DFT results

r²SCAN+rVV10 run on initially clean α-Al2O3(0001) surface after adsorption of 10.2 HBr molecules per nm², cell area 1.37 nm² (remark: a rebuilt layer, which a real surface needn't reach) finished: pre-modification mean Bader charge, lifted surface Al bonded to 1 added Br = 2.55 e, mean Bader charge of lifted surface Al bonded to 1 Br from the added atoms, after modification = 2.60 e, avg. Al–O backbond length, pre-modification (only bonds left intact, raised surface Al with 1 added Br attached) = 1.687 Å, d_avg of uncleaved aluminum–oxygen back bonds once the surface is modified (lifted surface Al carrying 1 added Br) = 1.895 Å
CCSD(T)//ωB97X-D3(BJ) run on electron-impact cracking of MgBr(NH2) gas to MgBr⁺ + NH2 + 2e⁻ (remark: not checked against measurements) finished: 0 K thermochemical threshold energy = 11.18 eV
r²SCAN+rVV10 run on H at the coincidence interface of Ir(111) with two sheets of graphene, one solute atom per 0.83 nm², matched at 13:16 surface cells, rotated by 13.9°, graphene strained by -0.5% and -0.5% (remark: not checked against measurements; an idealized interface, with no sites tried inside the graphene) finished: ΔE_FS of an interstitial solute, bulk Ir site to Ir fracture surface (negative if bound) = -1.65 eV
r²SCAN+rVV10 run on Si(100)-(2×1), with one Cl on each dimer atom, etch step (*O)(*Si)(*SiCl)SiCl + HCl(g) → (*Si)(*SiCl)SiCl2···*OH (HCl adding across the Si-O back bond; O inserted in one of its back bonds), 1.18 nm² cell finished: μ_⊥(TS) − μ_⊥(initial surface) per cell, positive toward the vacuum = -0.10 e Å, net charge on the reacting Si atom at the transition state from Hirshfeld population analysis = 0.23 e, net charge on the reacting O atom at the transition state from Hirshfeld population analysis = -0.18 e, net charge on the reacting Cl atom at the transition state from Hirshfeld population analysis = -0.21 e, net charge on the reacting H atom at the transition state from Hirshfeld population analysis = 0.12 e, Δμ_z per cell (surface with adsorbed products − initial surface, z pointing out of the surface) = -0.04 e Å
ωB97X-D3(BJ) run on reaction Zn(CH3)2(g) + Si2H6(g) → Zn(SiH3)(CH3)(g) + SiH3CH3(g) finished: d(Zn–Si) of the new bond in the first product = 2.36 Å, Mayer bond index for the Zn-Si bond formed in the first product = 0.93, Zn Hirshfeld charge (first product) = 0.41 e, r(Si–C) for the bond formed in the second product = 1.87 Å, MBO of the newly formed Si–C bond in product 2 = 1.10, Hirshfeld atomic charge of Si in the second reaction product = 0.31 e
rev-vdW-DF2 run on amorphous SiO2 surface carrying 4.1 × 10¹⁴ OH/cm², band of the O-H stretch of hydrogen-bonded OH bonded to Si (the higher in wavenumber of 2 such; one mode per cell) at the reacting site after the step O-H* + O-Hf(C5H5)(NMe2)2* → (O)2Hf(C5H5)(NMe2)* + HNMe2 (earlier: HfCp(NMe2)3 binds at O-H and loses NMe2 as HNMe2), simulation cell of 1.5 nm² (remark: such values missed their lab check in r2SCAN+rVV10; one small patch, and a learned potential made the glass; the product may have lower forms) finished: harmonic wavenumber = 3209 cm^-1
r²SCAN+rVV10//rev-vdW-DF2 run on CHNH* dissociation to CH* + NH* on Al3Ti(110)-Al (remark: the same calculation in rev-vdW-DF2 missed its lab check) finished: E_TS − E_IS, with the adsorbed reactant as initial state = 0.48 eV
r2SCAN run on amorphous-phase Ga2O3, Ga atom (with a share of the trapped electrons; neighbours O at 1.91, 1.93 and 2.07 Å; nearest metal Ga at 2.58 Å; 1.48 Å from the defect) at an O vacancy (charge 0; the missing O was bonded to 3 Ga; nearest metals Ga at 1.5 Å, Ga at 1.7 Å, Ga at 2.2 Å, Ga at 3.3 Å and Ga at 3.5 Å) (remark: such values missed their lab check; a learned potential made the glass) finished: ⁷¹Ga C_Q = -29.2 MHz, quadrupolar asymmetry = 0.77
optB88-vdW//rev-vdW-DF2 run on decomposition of the HBr adsorbate to Br and H adatoms on molybdenum (111) (remark: not checked against measurements) finished: surface reaction energy ΔE, each adsorbate in its own cell = -2.50 eV
PBE0-D3(BJ) run on gas-phase reaction TaCl3(OH)2 → TaCl3(OH) + OH finished: Ta-L bond length in the reactant (L = leaving ligand, bound through O) = 1.871 Å, overall Wiberg-Mayer bond order between the leaving ligand and the rest of the complex = 1.06, relaxed force constant of the cleaved bond, before cleavage = 385 N/m, Bader charge of the leaving ligand in the reactant = -0.54 e, vertical bond dissociation energy, electronic energy only = 520 kJ/mol
r²SCAN with HSE06 band edges + a polaron self-interaction correction run on YAG (Al5Y3O12) in Ia-3d, gallium dopant on an yttrium site (Ga_{Y}) (remark: the host's gap may be too narrow) finished: transition level ε(+1/0) measured from the VBM = 1.39 eV, transition level ε(+1/0) measured down from the CBM = 4.87 eV
LAK on r²SCAN geometries run on amorphous Ga-Zn mixed oxide with a molar Ga-to-Zn ratio of 2:1, Ga atom (bonded to 5 O; to 4 O without the defect; 3.83 Å from the defect) at an O vacancy holding one H (charge +1; as H on metal; the missing O was bonded to 2 Ga and 1 Zn; nearest metals Ga at 1.8 Å, Zn at 2.0 Å, Ga at 2.5 Å, Zn at 3.1 Å and Ga at 3.3 Å) (remark: such values missed their lab check; a learned potential made the glass) finished: ⁷¹Ga C_Q = -13.4 MHz
r²SCAN + Boltzmann transport with a constant mean free path run on Zr2CS MAX phase, r2SCAN-relaxed structure (remark: this method missed its lab check; so anisotropic that a polycrystal's value can lie far from the mean) finished: weak-field ordinary Hall coefficient at 295 K with the magnetic field along the a axis = -22.5 ×10⁻¹⁰ m³/C, initial slope dρ_H/dB of the ordinary Hall resistivity at 295 K for B ∥ c (negative if electron-like) = -8.93 ×10⁻¹⁰ m³/C, direction-averaged ordinary low-field Hall coefficient R_H at 295 K (negative for electrons) = -18.0 ×10⁻¹⁰ m³/C
r²SCAN with half a core hole run on amorphous-phase InGaZnO4, O atom (of a hydroxyl; neighbours Ga at 2.02 Å (which has 6 O), In at 2.23 Å (5 O), In at 2.48 Å (5 O); H at 0.981 Å; 0.98 Å from the defect) at interstitial H (charge +1; as a hydroxyl; nearest metals In at 2.3 Å, Ga at 2.4 Å, In at 2.5 Å, Ga at 2.6 Å and Ga at 2.9 Å) (remark: such values missed their lab check; a learned potential made the glass) finished: O K-edge NEXAFS onset shift referenced to the same atom without the defect = 2.05 eV, centre-of-gravity shift of the O K-edge absorption spectrum with respect to the same atom in the defect-free cell = 1.53 eV
r²SCAN+rVV10//rev-vdW-DF2 run on the reaction PH3* → PH2* + H* on Ru/Si-terminated CsCl-type RuSi(110) (remark: the same calculation in rev-vdW-DF2 missed its lab check; the saddle is mainly another motion than the bond's breaking) finished: E_TS − E_IS, with the adsorbed reactant as initial state = 0.25 eV, saddle-point energy with respect to the gaseous reactant = -1.37 eV
rev-vdW-DF2 run on c-[CCCH2CHCHCCHCH]* + O* → c-[CCCHCHCCHCHCH]* + OH* on Rh(111) (remark: not checked against measurements) finished: surface reaction energy ΔE, each adsorbate in its own cell = -0.03 eV